First-principles data

gaseous Sn(Me-amd)2⁻, doublet, rearranged, anion of: bis(N,N'-dimethylacetamidinato)tin; ωB97X-D3(BJ) (remark: the ion is at best metastable); q_Hirshfeld(Sn) 0.04 e; Sn Hirshfeld spin population 0.76